Formula, Space group, Case, Functional, Formation enthalpy [eV]
Mg3Au12In, P4/mmm, "neutral Au-on-Mg antisite (site 1 of 2), 32-atom cell, from the pure elements", r2SCAN meta-GGA, 1.52
NbPd2Al, "P4/mmm, No. 123", "Nb_Pd[0] center, 32-atom supercell, elemental reference states", r2SCAN meta-GGA, 1.56